First-principles data

Formula & Symmetry & Case & Functional & Result & lab value \\
\hline
cubic potassium auride oxide & Pm$\bar{3}$m, cubic & - & PBE & formation energy -0.75 eV atom⁻¹ & - \\
orthorhombic Cr$_3$Ge$_3$HfTi$_2$ & Pnma, orthorhombic & - & r²SCAN & V/N 15.7 Å³ per atom & - \\
tetragonal rubidium orthovanadate & I$\bar{4}$2m, tetragonal & - & r²SCAN & formation energy -2.29 eV atom⁻¹ & - \\
rhombohedral CsF$_7$Lu$_2$ & R$\bar{3}$m, rhombohedral & - & r²SCAN & V/N 16.1 Å³ per atom & - \\
Cs5Sr2Sb3 & I4/mmm & - & PBE & formation energy -0.59 eV atom⁻¹ & - \\
rhombohedral diarsenic trisulfide & R3c, rhombohedral & start: r²SCAN & GW (G₀W₀@r2SCAN) & calculated E$_{gap}$ 2.63 eV & As2S3 (amorphous, glass): band gap 2.5 eV \\
hexagonal MnOs$_3$ & P6$_3$/mmc, hexagonal & - & r²SCAN & V/N 13.9 Å³ per atom & - \\
trigonal barium antimonate & P$\bar{3}$1m, trigonal & start: r²SCAN & GW (G₀W₀@r2SCAN) & calculated E$_{gap}$ 5.66 eV & - \\
monoclinic NOW & P2$_1$/c, monoclinic & no spin & r²SCAN & formation energy -1.22 eV atom⁻¹ & - \\
monoclinic dibarium ferrite & P2$_1$/m, monoclinic & - & r2SCAN+U & formation energy -2.28 eV atom⁻¹ & - \\
monoclinic Ge$_3$O$_{10}$Sr$_4$Ti$_2$ & C2/m, monoclinic & - & r²SCAN & V/N 13.2 Å³ per atom & - \\
triclinic CrLiO$_5$S & P$\bar{1}$, triclinic & - & r2SCAN+U & ρ 3.36 g/cm³ & - \\
orthorhombic ordered Rb$_{0.25}$K$_{0.75}$NiO$_2$ & Cmm2, orthorhombic & - & r²SCAN & V/N 14.2 Å³ per atom & - \\
trigonal Hg$_2$Pu$_4$Ru$_3$ & P$\bar{3}$m1, trigonal & - & PBE & formation energy -0.12 eV atom⁻¹ & - \\
K2Fe2O(AsO4)2 & Pnma & - & r2SCAN+U & maximum local moment m$_{max}$ 3.95 μ_B; μ_0M_s 0.00 T; energy change from FM to the most stable non-FM ordering -44 meV per magnetic atom & - \\
Na2Sr2NCl3 & R-3m & - & HSE06 & calculated E$_{gap}$ 2.82 eV & - \\
tetragonal CoCsO$_2$ & I$\bar{4}$2d, tetragonal & - & r2SCAN linear response, mean field & linear-response MFA antiferromagnetic transition temperature T_N 855 K & - \\
orthorhombic CrLi$_2$O$_3$ & Immm, orthorhombic & - & r2SCAN+U & ρ 3.91 g/cm³; signed distance to the hull of all other phases (positive above) 61 meV atom⁻¹; density of states at the Fermi energy 0.27 per eV per atom & - \\
Lu2ZnTiO6 & P21/c & - & r2SCANh & calculated minimum direct energy gap 4.43 eV; ρ 8.45 g/cm³; signed distance to the hull of all other phases (positive above) 23 meV atom⁻¹ & - \\
monoclinic BeH$_3$Li & C2/c, monoclinic & - & a fit to the RPA's screening (on r2SCAN's bands) & range-separation parameter of the model dielectric function 1.21 Å⁻¹ & - \\
trigonal cesium nitrite & P3$_1$21, trigonal & - & r²SCAN & ρ 3.70 g/cm³; signed distance to the hull of all other phases (positive above) -1 meV atom⁻¹ & CsNO2 (cubic, Pm-3m): density 3.5 g/cm³ \\
orthorhombic GeHfTe$_4$ & Cmc2$_1$, orthorhombic & - & r2SCAN+rVV10 & ρ 7.10 g/cm³; signed distance to the hull of all other phases (positive above) -14 meV atom⁻¹; E$_{coh}$ per atom 3.99 eV atom⁻¹ & density 7.35 g/cm³ (orthorhombic, 113 K, X-ray density) \\
monoclinic AlNaO$_6$Ti$_2$ & Pm, monoclinic & - & the learned potential PET-MAD, at its own relaxed structure and not DFT's & V$_0$ (MLIP-relaxed structure) 10.32 Å³ per atom; ML-potential energy of formation for structures optimised with the same potential -3.089 eV atom⁻¹; formation energy with respect to competing phases, with relaxations and energies from the same ML interatomic potential 67 meV atom⁻¹ & - \\
cubic LiPbPtY & F$\bar{4}$3m, cubic & - & PBE & magnetization M 0.00 Bohr magnetons per atom & - \\
trigonal F$_6$Na$_2$Th & P$\bar{3}$, trigonal & - & r²SCAN & V/N 13.3 Å³ per atom & - \\
orthorhombic BaIrZn$_4$ & Cmcm, orthorhombic & - & r²SCAN & V/N 19.6 Å³ per atom & - \\
monoclinic Cl$_4$H$_4$NP & C2/m, monoclinic & - & r2SCAN+D4 & V/N 20.4 Å³ per atom & - \\
triclinic Fe$_4$Na$_3$O$_7$ & P1, triclinic & - & r2SCAN+U & magnetization M 0.00 Bohr magnetons per atom & - \\
cubic Ar$_2$F$_6$KV & Fm$\bar{3}$m, cubic & no spin & r²SCAN & V/N 18.4 Å³ per atom & - \\
orthorhombic F$_2$La$_2$NiO$_3$ & Cccm, orthorhombic & - & r2SCAN+U & magnetization M 0.00 Bohr magnetons per atom & - \\
MgNb2N4 & I41md & - & r²SCAN & V/N 12.4 Å³ per atom & - \\
rhombohedral CrS$_3$Sc & R$\bar{3}$, rhombohedral & - & r²SCAN & magnetization M 0.60 Bohr magnetons per atom & - \\